First-principles data

compound  method  remark  activation barrier from the adsorbed reactant [eV]
the reaction CC(O)O* → CO2* + C* on Ru(10-15)  optB88-vdW//rev-vdW-DF2  the same calculation in rev-vdW-DF2 missed its lab check  1.08